DFT results

With r²SCANh, we obtain for NiF3 in R-3 a volume of 10.6 Å³ per atom. With GGA-PBE, we obtain for Ba$_{2}$I$_{2}$O$_{2}$Pd in #139 a density of 5.44 g/cm³, an energy above competing phases of 69 meV/atom and a cohesive energy of 3.99 eV/atom.